Calculated properties

Formula & System & Functional & Nearest-neighbour Ta–Si distance, charge state +1 [Å] & Tantalum displacement from the lattice site in the +1 charge state [Å] & Nearest-neighbour Ta–Si distance, charge state 0 [Å] & Tantalum displacement from the lattice site in the 0 charge state [Å] & Nearest-neighbour Ta–Si distance, charge state -1 [Å] & Tantalum displacement from the lattice site in the -1 charge state [Å] \\
\hline
zinc blende Ge$_{0.5}$Si$_{0.5}$ & Ta-for-Ge substitution (TaGe) & r2SCAN & 2.45 & 0.84 & 2.48 & 0.16 & 2.46 & 0.07 \\